With LDA, we obtain for Sn₂TeSe₂S₄ (C2, No. 5) (remark: doubtful: the gap is so narrow that the bands may be inverted) an electron effective mass of 0.39 m_e.